DFT results

formula; system; functional; remark; result
*MoCl₅ → *MoCl₄ + *Cl on NH*-precovered Mo(321), 10.8 NH* nm⁻²; 1.11 nm² surface supercell; harmonic transition-state theory on optB88-vdW//rev-vdW-DF2; "the same calculation in rev-vdW-DF2 missed its lab check on clean surfaces' barriers; the layer rearranges into a higher form than its reference, and a lower one may exist; the saddle has no imaginary mode on a rigid slab; may be too fast, as any rise to the separated fragments isn't counted"; "log10 k_fwd (s⁻¹) at 200 °C 10.1; log10 k_fwd (s⁻¹) at 300 °C 10.5; log10 k_fwd (s⁻¹) at 400 °C 10.8"
a Ge dangling bond (backed by two Si and one Ge) near the interface of SiO2 on relaxed Si0.75Ge0.25(001); 0.9 Å into the Si0.75Ge0.25 from interface 1, total charge 0, reaction: Ge• + HCl → Ge-Cl + H; r2SCAN+rVV10; "one path at one site in one model; the released atom ends up bonded, not free; an end point may not be fully relaxed; the path dips below its start; not checked against measurements"; energy of the initial state with respect to the neutral dangling bond plus free HCl 0.53 eV
amorphous Ga-Zn-O with Ga:Zn = 5:1; "O atom (bonded to 2 Ga and 1 Zn; 3.77 Å from the defect) at interstitial H (charge +1; as a hydroxyl; nearest metals Ga at 2.5 Å, Ga at 2.5 Å, Ga at 2.8 Å, Zn at 3.1 Å and Zn at 3.3 Å)"; DFT (r2SCAN); "not checked against measurements; a learned potential made the glass; without the cell's charged background, about 0.2 eV higher per unit of positive charge; with the core hole its sign may differ"; "initial-state O 1s core-level binding energy shift relative to the O average in the defect-free film 0.09 eV; O 1s binding energy shift in the initial-state approximation, relative to the same atom without the defect 0.05 eV"
gas-phase reaction CH3CH2NCH2 → C2H4 + CH2NH; -; rev-vdW-DF2//PBE0-D3(BJ); not checked against measurements; Δ_rH(298 K) 95.3 kJ/mol